{"compound": "SnₓCr₁₋ₓSe₂ (x = 0.762)", "space_group": "No. 164", "system": "chemically disordered alloy", "method": "r2SCAN+rVV10", "ΔH_f [eV atom⁻¹]": -0.47}